Q: What does HSE06 give for a neutral Ru vacancy in Ru2IrSi3 (space group P4/mmm) (24-atom cell)?
A: The N(E) within ~0.4 eV of EF is 0.260 states/eV per atom.